DFT results

a-Si₃N₄ with 4.3 NH₂/nm² and 4.3 NH/nm², RuO4 adsorbed on a full inhibitor layer of benzotriazole (bound by benzotriazole + NH2* → C6H4N3* + NH3; 3.4 per nm²), 1.16 nm² surface unit cell
functional: r2SCAN+rVV10
remark: not checked against measurements; one patch of a glass that a learned potential made; the slab has a lower form
molecular adsorption energy, E(surface + molecule) − E(surface) − E(molecule): -0.73 eV

isolated system of one neutral magnesium atom and one neutral iron atom, lowest-energy electronic solution found, head-on encounter, energy as ECM
functional: scalar-relativistic Hartree-Fock
remark: not checked against measurements
apsis of the collision at 3 eV: 2.017 Å
apsis of the collision at 10 eV: 1.507 Å
apsis of the collision at 30 eV: 1.175 Å
apsis of the collision at 100 eV: 0.892 Å
apsis of the collision at 300 eV: 0.644 Å
apsis of the collision at 1000 eV: 0.4271 Å

rutile SnO2 (space group P42/mnm), Y on Sn's site, with the pure elements as reservoirs
functional: HSE06 hybrid DFT
remark: a lower state may be missing; a hybrid suits this metal reservoir poorly; not checked against measurements
formation energy ΔEf with the Fermi level at the center of the bandgap: -2.98 eV
favoured charge state with the Fermi energy at the middle of the band gap: -1 e
defect formation energy ΔHD,q (q = +1, EF = EV): -2.16 eV
defect formation energy ΔHD,q (q = 0, EF = EV): -2.07 eV
defect formation energy ΔHD,q (q = -1, EF = EV): -1.55 eV

polar orthorhombic zirconium(IV) oxide, Cu interstitial
functional: DD-RSH-CAM
remark: a lower state may be missing; the carriers may be the host's own; this method missed its lab check on levels
ZPL position for hole capture by a center of charge +1: 3.60 eV
lattice relaxation energy for hole capture by the +1 charge state: 1.45 eV
mean phonon energy of the q → q + 1 hole-capture transition with q = +1: 65 meV
lower bound on the HR factor for hole capture at charge +1: 22.4
classical barrier ΔEb for non-radiative hole capture in the +1 charge state: 0.79 eV
photoluminescence peak energy for radiative recombination of a valence-band hole with the defect in charge state +1: 2.14 eV

Ni(CH₃N(CH₃)CH₂CHN(CH₃)CH₃)Cl₂/NiSi₂(111) (Si-terminated)
functional: rev-vdW-DF2
remark: some starts fell apart, so it may be short-lived
net Bader charge of the adsorbate: -1.16 e
ΔΦ upon adsorption (1 adsorbate per 1.54 nm²): -1.14 eV
largest harmonic frequency of the adsorbed species: 3094 cm⁻¹

AsH3 adsorbed on Si(100)-(2×1), with one H on each dimer atom, coverage 0.85 per nm², intact
functional: HSE06-D3//r2SCAN+rVV10
remark: not checked against measurements
E_ads (negative for stable adsorption): -0.30 eV

CH₃N(CH₂)CH₂CN(CH)CH₃(ads) on CoAl(110) with Al/Co termination
functional: rev-vdW-DF2
shortest adsorbate-to-substrate C–Co bond distance: 1.81 Å
shortest adsorbate-to-substrate N–Al bond distance: 2.08 Å
length of the longest C-N bond within the adsorbed species: 1.51 Å
internal C-C bond length of the adsorbate: 1.51 Å

SnO2 (P42/mnm) with As on 4.17% of the Sn sites (1.1×10²¹ cm⁻³), periodic array of neutral dopants, at the undoped r2SCAN lattice, no spin-orbit coupling
functional: r2SCAN meta-GGA
remark: not checked against measurements
ratio of free-electron concentration to dopant concentration: 1

a-InGaZnO (In:Ga:Zn = 2:1:1), O atom (bonded to 2 In and 2 Zn; 2.93 Å from the defect) at interstitial H (charge -1; as H on metal; nearest metals Zn at 1.6 Å, In at 2.0 Å, In at 2.4 Å, Zn at 2.8 Å and Ga at 3.7 Å)
functional: HSE06 on r2SCAN geometries
remark: such values missed their lab check; a learned potential made the glass; usually not the lowest form at this charge; includes a lasting rearrangement of the glass
¹⁷O quadrupole coupling C_Q (eQV_zz/h): -1.79 MHz

bare Ru(0001) surface, surface Ru atom (bonded to H and 9 Ru, and to S of the adsorbate; 0.1 Å above the adsorbate-free surface's top heavy atom) beside reacted PhSH (split into C6H5S (on Ru) and H (on Ru)), θ = 0.99 nm⁻²
functional: r2SCAN+rVV10
remark: other products may be lower
interatomic distance between bonded Ru and H atoms: 1.87 Å
shortest Ru–Ru bond length: 2.62 Å
d_max(Ru–Ru): 2.79 Å
Ru–S bond length to the adsorbate: 2.41 Å

the aqueous equilibrium [Fe(OH)3(H2O)]⁻ ⇌ [Fe(OH)4]²⁻ + H⁺
functional: LC-ωPBE-D3(BJ)/SMD//B3LYP-D4 with no outer waters and a literature proton hydration energy
remark: the same calculation in ωB97M-V/SMD missed its lab check; the method's mean absolute error on like measurements is 4.1 log units
acid ionization constant (pK_a) at 25 °C: 18.7

the gas-phase dissociative electron attachment e⁻ + Ge(OMe)3 → Ge(OMe)2 + OCH3⁻
functional: CCSD(T)//ωB97X-D3(BJ)
remark: not checked against measurements
thermochemical threshold at 0 K: 0.01 eV